Simulation summary

CsSn (space group C2/c), temperature: 300, doping: 20 by r2SCAN's bands with HSE06's correction to the gap (without spin-orbit coupling) -> calculated band gap of the band structure used (negative for band overlap) 1.49 eV